Computed values

Ti diffusion along the Σ3 (112)[1-10] symmetric tilt grain boundary in bcc W | RPBE (remark: the same calculation in r2SCAN missed its lab check) | segregation energy from its most stable site in bulk W (negative if bound) 0.14 eV